First-principles data

HgCd4S4Te (Imm2) / DFT-PBEsol / Debye temperature from elastic constants: 189.2 K
Cu5Ta (P-62m) / MACE-MPA-0 (machine-learned potential) / Debye temperature from elastic constants: 326.6 K
Pb2BaTe2Se (Immm) / DFT-r2SCAN / Debye temperature from elastic constants: 160.6 K
Zn2Ba (Imma) / DFT-HSE06 / Debye temperature from elastic constants: 129.3 K